DFT results

Ba2ZnHfTe5 in Cmc2_1, no. 36 | r2SCAN+rVV10 | elastic constant C44: 14.0 GPa | elastic constant C55: 30.4 GPa | elastic constant C66: 23.7 GPa
MnRh2Al8 in Immm, no. 71 | r²SCAN | elastic constant C44: 104 GPa | elastic constant C55: 104 GPa | elastic constant C66: 91.5 GPa
ScMo3 in Immm | r²SCAN | elastic constant C44: 85.8 GPa | elastic constant C55: 85.5 GPa | elastic constant C66: 40.8 GPa
Fe4CoSiB2 in I4/mcm, no. 140 | r²SCAN | elastic constant C11: 324 GPa | elastic constant C12: 161 GPa | elastic constant C13: 154 GPa | elastic constant C33: 289 GPa | elastic constant C44: 145 GPa | elastic constant C66: 127 GPa
Ba2Ru3B5 in C2, no. 5 | r²SCAN | elastic constant C44: 111 GPa | elastic constant C55: 28.2 GPa | elastic constant C66: 44.1 GPa | elastic constant C15: -1.0 GPa | elastic constant C25: -1.6 GPa | elastic constant C35: 0.3 GPa
Mn6O5F7 in Amm2, no. 38 | r2SCAN+U | elastic constant C44: 17.7 GPa | elastic constant C55: 69.8 GPa | elastic constant C66: 12.4 GPa
Sr2RhIr3 in R-3m, no. 166 | r²SCAN | elastic constant C11: 235 GPa | elastic constant C12: 126 GPa | elastic constant C13: 102 GPa | elastic constant C33: 214 GPa | elastic constant C44: 57.6 GPa | elastic constant C14: 7.1 GPa
MnUO4 (manganese uranate) in Imma, no. 74 | r2SCAN+U | elastic constant C11: 232 GPa | elastic constant C12: 30.9 GPa | elastic constant C13: -1.5 GPa | elastic constant C22: 270 GPa | elastic constant C23: 57.4 GPa | elastic constant C33: 171 GPa
VAlGe in Fdd2 | r²SCAN | elastic constant C44: 60.7 GPa | elastic constant C55: 85.7 GPa | elastic constant C66: 91.2 GPa
YAgIn in P-6m2, no. 187 | r²SCAN | elastic constant C11: 144 GPa | elastic constant C12: 58.5 GPa | elastic constant C13: 46.2 GPa | elastic constant C33: 84.5 GPa | elastic constant C44: 36.0 GPa
BaCaMgSbP in Cmc21 | r2SCAN+rVV10 | elastic constant C44: 17.7 GPa | elastic constant C55: 32.8 GPa | elastic constant C66: 40.7 GPa
ScMg4Hf in P4/mmm, no. 123 | r²SCAN | elastic constant C11: 109 GPa | elastic constant C12: 17.1 GPa | elastic constant C13: 38.2 GPa | elastic constant C33: 74.0 GPa | elastic constant C44: 57.9 GPa | elastic constant C66: 19.8 GPa
Ca3Fe2Cu2As4 in P2/c, no. 13 | r²SCAN | elastic constant C44: 48.3 GPa | elastic constant C55: 40.6 GPa | elastic constant C66: 41.5 GPa | elastic constant C15: -1.7 GPa | elastic constant C25: 6.0 GPa | elastic constant C35: -3.5 GPa
Mg2NiPdGa4 in Amm2 | r²SCAN | elastic constant C11: 117 GPa | elastic constant C12: 92.5 GPa | elastic constant C13: 66.8 GPa | elastic constant C22: 138 GPa | elastic constant C23: 60.9 GPa | elastic constant C33: 154 GPa
Ca5CuIn4 in P4/mmm, no. 123 | r²SCAN | elastic constant C11: 54.2 GPa | elastic constant C12: 26.3 GPa | elastic constant C13: 33.4 GPa | elastic constant C33: 49.7 GPa | elastic constant C44: 32.5 GPa | elastic constant C66: 35.5 GPa
HfZr3Fe4 in P4/mmm, no. 123 | r²SCAN | elastic constant C11: 264 GPa | elastic constant C12: 70.7 GPa | elastic constant C13: 61.1 GPa | elastic constant C33: 263 GPa | elastic constant C44: 43.3 GPa | elastic constant C66: 52.0 GPa
AgHgPO4 in Fdd2, no. 43 | r²SCAN | elastic constant C44: 12.9 GPa | elastic constant C55: 0.6 GPa | elastic constant C66: 33.4 GPa
MnAu3 in Pmmn, no. 59 | r²SCAN | elastic constant C44: 32.2 GPa | elastic constant C55: 31.2 GPa | elastic constant C66: 21.4 GPa
Ti4V3Mo4 in C2/m, no. 12 | r²SCAN | elastic constant C44: 76.7 GPa | elastic constant C55: 73.3 GPa | elastic constant C66: 49.5 GPa | elastic constant C15: 3.7 GPa | elastic constant C25: -16.0 GPa | elastic constant C35: -2.0 GPa
perovskite SrHfS3 in Pnma | r²SCAN | elastic constant C11: 73.1 GPa | elastic constant C12: 36.5 GPa | elastic constant C13: 44.9 GPa | elastic constant C22: 139 GPa | elastic constant C23: 30.5 GPa | elastic constant C33: 103 GPa
K2CdPb in Cmcm, no. 63 | r²SCAN | elastic constant C44: 14.9 GPa | elastic constant C55: 6.6 GPa | elastic constant C66: 4.6 GPa
Pd2Cu2AgAu2 in C2/m, no. 12 | r²SCAN | elastic constant C11: 220 GPa | elastic constant C12: 128 GPa | elastic constant C13: 117 GPa | elastic constant C22: 195 GPa | elastic constant C23: 146 GPa | elastic constant C33: 200 GPa
scheelite-type ScVO4 in I41/a | r²SCAN | elastic constant C11: 312 GPa | elastic constant C12: 147 GPa | elastic constant C13: 111 GPa | elastic constant C33: 234 GPa | elastic constant C44: 46.9 GPa | elastic constant C66: 41.1 GPa
KEu2I5 in P2_1/c, no. 14 | r2SCAN+rVV10 | elastic constant C46: 0.2 GPa
Co3(P2O7)2 in P-1, no. 2 | r2SCAN+U | elastic constant C11: 133 GPa | elastic constant C12: 42.3 GPa | elastic constant C13: 31.6 GPa | elastic constant C22: 78.5 GPa | elastic constant C23: 29.0 GPa | elastic constant C33: 105 GPa
Ag5Zn4Ga in P4/mmm, no. 123 | r²SCAN | elastic constant C11: 114 GPa | elastic constant C12: 95.4 GPa | elastic constant C13: 98.9 GPa | elastic constant C33: 108 GPa | elastic constant C44: 49.4 GPa | elastic constant C66: 53.9 GPa
Y2Pd9Sb in P4/mmm | r²SCAN | elastic constant C11: 208 GPa | elastic constant C12: 113 GPa | elastic constant C13: 117 GPa | elastic constant C33: 204 GPa | elastic constant C44: 73.8 GPa | elastic constant C66: 68.3 GPa
BaSrB12 in Fm-3m, no. 225 | r²SCAN | elastic constant C11: 415 GPa | elastic constant C12: 19.6 GPa | elastic constant C44: 98.1 GPa
La3Co2Si2N3 in I4/mmm, no. 139 | r²SCAN | elastic constant C11: 238 GPa | elastic constant C12: 104 GPa | elastic constant C13: 95.7 GPa | elastic constant C33: 300 GPa | elastic constant C44: 78.2 GPa | elastic constant C66: 92.6 GPa
Ca3Ga2Ge4O14 (calcium gallogermanate) in C2, no. 5 | r²SCAN | elastic constant C44: 40.5 GPa | elastic constant C55: 45.0 GPa | elastic constant C66: 38.7 GPa | elastic constant C15: -9.3 GPa | elastic constant C25: 6.6 GPa | elastic constant C35: 4.3 GPa
C4H8Cl2CoO2 in C2/c, no. 15 | r2SCAN+rVV10 | elastic constant C44: 11.9 GPa | elastic constant C55: 11.9 GPa | elastic constant C66: 12.8 GPa | elastic constant C15: -0.5 GPa | elastic constant C25: 1.2 GPa | elastic constant C35: -2.9 GPa
Sr8Pd2Pt in C2/m, no. 12 | r²SCAN | elastic constant C44: 9.2 GPa | elastic constant C55: 15.4 GPa | elastic constant C66: 15.3 GPa | elastic constant C15: -3.7 GPa | elastic constant C25: 1.2 GPa | elastic constant C35: 1.6 GPa